compound & symmetry & theory & mean electron effective mass [electron masses] \\
\hline
CuAlSeTe & Cc & PBEsol & 0.10 \\